Computed values

Calculations on the gas-phase abstraction Al(CH3CH(CH3)O)(CH3)2 + O → Al(CH3CH(CH3)O)(CH2)(CH3) + OH with ωB97X-D3(BJ) yield a Hirshfeld charge on the Al in the first product of 0.58 e, a O-H distance (new bond in the second product) of 0.98 Å, a O-H Mayer bond order (new bond in the second product) of 0.99 and a Hirshfeld charge on the O in the second product of -0.17 e.